{"formula": "orthorhombic Sc₅InN₆", "sg": "Cmmm", "case": "O-on-N substitution (O_N) (site 3 of 4), 1 in 12", "xc": "WC", "remark": "doubtful: it includes the strain energy of another functional's geometry", "energy of substitution [eV]": -2.59}
{"formula": "monoclinic BaMgF₂Cl₂", "sg": "Cm", "case": "Se-on-Cl substitution (Se_Cl) (site 2 of 4), 1 in 8", "xc": "WC", "remark": "doubtful: it includes the strain energy of another functional's geometry", "energy of substitution [eV]": 3.09}
{"formula": "rhombohedral ZnSiN₂", "sg": "R3m", "case": "Al-on-Si substitution (Al_Si), under -1.6% of biaxial strain in the (0001) plane (on the ordered crystal's own axes), 1 in 7", "xc": "PET-MAD-S 1.6 (machine-learned potential)", "energy of substitution [eV]": -0.57}
{"formula": "trigonal ordered Ga₀.₂₅Al₀.₇₅N", "sg": "P3m1", "case": "Si-on-Ga substitution (Si_Ga), 1 in 4", "xc": "PET-OMat-S (machine-learned potential)", "energy of substitution [eV]": -0.79}
{"formula": "cubic Be₄ReGa", "sg": "F4̄3m", "case": "Al-on-Ga substitution (Al_Ga), 1 in 4", "xc": "PET-MAD-S 1.6 (machine-learned potential)", "energy of substitution [eV]": -0.76}
{"formula": "GeSSe", "case": "I substituting for S in a sheet, 1 in 12", "xc": "optB86b-vdW", "remark": "doubtful: it includes the strain energy of another functional's geometry", "energy of substitution [eV]": -0.63}
{"formula": "monoclinic Pb₃ZrTi₂O₉", "sg": "Cm", "case": "N-on-O substitution (N_O) (site 3 of 6), 1 in 18", "xc": "SevenNet-l3i5 (machine-learned potential)", "energy of substitution [eV]": 4.55}
{"formula": "PbSn2SSe2", "sg": "P3m1", "case": "Bi substituting for Pb, 1 in 4", "xc": "LAK", "remark": "doubtful: it includes the strain energy of another functional's geometry", "energy of substitution [eV]": 1.66}